DFT results

AgCuMg4Ru2 (P4/mmm), 1 + 1 superlattice by rev-vdW-DF2 -> density of states within about 0.4 eV of the Fermi level 0.496 states/eV per atom
Ag5Sn (Cmmm) by rMS-RPBEl -> density of states within about 0.4 eV of the Fermi level 0.294 states/eV per atom
CuLaSiZn2 (Imm2) by rev-vdW-DF2 -> density of states within about 0.4 eV of the Fermi level 0.398 states/eV per atom
LiYbAg2SbP (P3m1), 1 + 1 superlattice by HSE06 -> density of states within about 0.4 eV of the Fermi level 0.380 states/eV per atom
LaZrCo2SiGe (P2/c), 2 + 2 superlattice by r2SCAN -> density of states within about 0.4 eV of the Fermi level 0.694 states/eV per atom
TaTiNbMo3 (P2/m), 1 + 1 superlattice by v2-sregTM -> density of states within about 0.4 eV of the Fermi level 0.981 states/eV per atom
Heusler Co2MnGa (Fm-3m) by r2SCAN -> density of states within about 0.4 eV of the Fermi level 0.740 states/eV per atom, spin polarisation near the Fermi level 17.43 %, largest spin moment on one atom 2.971 μB; vs observed: ordered moment 3 μB (L21, for Mn)
Ni2TiZr (Pm), 3 + 3 superlattice by PBEsol -> density of states within about 0.4 eV of the Fermi level 0.866 states/eV per atom